Simulation summary

With r2SCAN+rVV10, we obtain for the band of the bend of OH bonded to Si (the higher in wavenumber of 2 such; one mode per cell) at the reacting site after the step O-H* + SiMe3(NMe2) → O-SiMe3* + HNMe2 on α-quartz SiO2(0001) covered with geminal silanols at a density of 9.7 nm⁻² (cell covering 1.4 square nanometres) (remark: such values missed their lab check in r2SCAN+rVV10; the product may have lower forms) a harmonic vibrational wavenumber ν̃ of 1050 1/cm and a harmonic frequency of the deuterated isotopologue (D replacing H) of 776 1/cm.